First-principles data

Within WC, ReAlSn (space group I4mm) is found to have a calculated minimum direct band gap of 0.778 eV.
Within HSE06, MgSc2HfO6 (space group R3) is found to have a calculated minimum direct band gap of 6.447 eV.
Within HSE06, In5Sb3S3 (space group Pmm2) (cell parameters taken from In5Sb3Se3) is found to have a calculated minimum direct band gap of 0.333 eV.
Within HSE12s, AlGaSe5 (space group I-4) (under 2 GPa pressure) is found to have a calculated minimum direct band gap of 2.496 eV.
SrCa2S3 (space group P-3m1) was studied in HSE06, where its calculated minimum direct band gap equals 4.161 eV.
Within HLE16, AgCuCdSiSe4 (space group I-4) (+1.2% uniaxial deformation along [110]) is found to have a calculated minimum direct band gap of 1.378 eV.
Zn3GaAlS6 (space group R3m) was studied in HISS, where its calculated minimum direct band gap equals 0.811 eV and its harmonic mean of the directional hole effective masses equals 0.497 m_e.
Within GW (G₀W₀@HSE06), RbK2I3 (space group P-3m1) is found to have a calculated minimum direct band gap of 6.528 eV.
Within ωB97X, Au4H4SeS3 (space group Cm) is found to have a calculated minimum direct band gap of 6.617 eV.
Within HSE06, NbSbP2O10 (space group P4mm) ((001) plane strained biaxially by +0.8%) is found to have a calculated minimum direct band gap of 3.153 eV.
Within HISS, LaAuO2 (space group R-3m) (under 8 GPa pressure) is found to have a calculated minimum direct band gap of 4.032 eV.
Within HSE06, CaGaAlSe2S2 (space group P21) ((010) plane strained biaxially by -1.6%) is found to have a calculated minimum direct band gap of 2.272 eV.